Simulation summary

When La$_3$AlCrS$_7$(10$\bar{1}$) in P2$_1$, No. 4 (outermost layer 0.5 S (out of LaS), subsurface a half-occupied layer of Cr, S, S, LaS$_{0.5}$ (out of LaS) and LaS, from the bulk band edges) is calculated with r2SCAN meta-GGA, the ionization energy is 4.54 eV.